Simulation summary

monoclinic Ba2TiO4, (010) surface plane | r2SCAN meta-GGA | E_surf: 0.7 J m-2
NbNiB (space group Cmcm), (150) surface plane, non-spin-polarized | r2SCAN meta-GGA | E_surf: 2.9 J m-2
chalcopyrite CuInTe2, (101) surface plane | r2SCAN meta-GGA | E_surf: 0.4 J m-2
LuRh3B (space group Pm-3m), (111) surface plane | r2SCAN meta-GGA | E_surf: 2.3 J m-2
Nd2TeS2 (space group P-3m1), (01-11) surface | r2SCAN meta-GGA | E_surf: 0.5 J m-2
LuOs2 (space group Fd-3m), (111) surface plane, alt. termination | r2SCAN meta-GGA | E_surf: 2.5 J m-2
YNi2Ge2 (space group I4/mmm), (114) surface plane, non-spin-polarized | r2SCAN meta-GGA | E_surf: 1.5 J m-2
ZrNbOs2 (space group Fm-3m), (110) surface | r2SCAN meta-GGA | E_surf: 1.9 J m-2
C15 SrPd2, (111) surface plane | GGA-PBE | E_surf: 0.9 J m-2
AcIr2 (space group Fd-3m), (111) surface plane | r2SCAN meta-GGA | E_surf: 1.5 J m-2
Ti2NiOs (space group Fm-3m), (111) surface plane | r2SCAN meta-GGA | E_surf: 2.3 J m-2
MgPd2Si2 (space group I4/mmm), (103) surface plane | r2SCAN meta-GGA | E_surf: 1.0 J m-2
Nb2OsIrSn2 (space group R3m), (01-18) surface plane | r2SCAN meta-GGA | E_surf: 2.0 J m-2
B2 YAu, (110) surface plane | r2SCAN meta-GGA | E_surf: 1.1 J m-2
ZrTc2 (space group P63/mmc), (10-10) surface plane | r2SCAN meta-GGA | E_surf: 2.6 J m-2
Zr3Zn (space group Pm-3m), (110) surface | r2SCAN meta-GGA | E_surf: 1.8 J m-2